compound; space group; method; Rb-site bond length averaged over the 6 nearest neighbours [angstrom]
BiYRb2S4; #10; r2SCAN; 3.328